Computed values

r2SCAN predicts that Ni4Zn3Al [I4/mmm] has a cell parameter a of 3.788 Å, a c of 12.94 Å, a mass per unit volume of 8.186 g/cm3, an average nearest-neighbor distance of 2.484 Å, a min. Al–1NN distance of 2.479 Å and a distance from Al to its farthest first-shell neighbor of 2.679 Å.